spinel MgRh2O4 [Fd-3m]
functional: DFT-r2SCAN
formation energy: -1.5 eV/atom

tetragonal SrLaCrO4 [I4mm]
functional: DFT-PBE
formation energy: -2.8 eV/atom

hexagonal BaPt [P63/mmc]
functional: r2SCAN+rVV10
formation energy: -0.9 eV/atom

orthorhombic Sc3RuC4 [Immm]
functional: DFT-r2SCAN
formation energy: -0.6 eV/atom